{"formula": "Co3Al8", "sg": "C2/m, No. 12", "xc": "GGA-PBE", "density of states N(E) averaged over approximately EF ± 0.4 eV [states/eV per atom]": 0.416}
{"formula": "CaN2", "sg": "I4/mmm, No. 139", "case": "substitutional P impurity at the N site (P_{N}), site fraction 1/16", "xc": "r2SCAN meta-GGA", "density of states N(E) averaged over approximately EF ± 0.4 eV [states/eV per atom]": 0.442}